Computed values

Q: What does DFT (LDA) give for trigonal In₂Al₄As₄BiP [P3m1, trigonal] (P = 6 GPa)?
A: The density of states within about 0.4 eV of the Fermi level is 0.143 states/eV per atom.

Q: What does DFT-PBEsol give for tetragonal TiNb₄Ru₅ [P4/mmm, tetragonal]?
A: The density of states within about 0.2 eV of the Fermi level is 1.015 states/eV per atom.